r2SCAN+rVV10 predicts that BaTiTe3 (C2221) has a ρλ figure of merit along the worst transport axis of 200 ×10⁻¹⁶ Ω m².

r2SCAN+rVV10 predicts that tetragonal GeSeY2 (I4_1/amd) has a ρλ figure of merit along the worst transport axis of 84.5 ×10⁻¹⁶ Ω m².

r²SCAN gives CaCuSn (Imm2) a ρλ figure of merit along the worst transport axis of 43.9 ×10⁻¹⁶ Ω m².

r²SCAN gives Y2AgAl (P4/mmm) a ρλ figure of merit along the worst transport axis of 14.8 ×10⁻¹⁶ Ω m².